Computed values

Calculations on lithium aluminum disulfide (LiAlS2) (Pna2_1) with HSE06 yield a theoretical energy gap of 5.33 eV.
Calculations on Be3CaF9K (P-6c2) with r²SCAN0 yield a theoretical energy gap of 10.78 eV.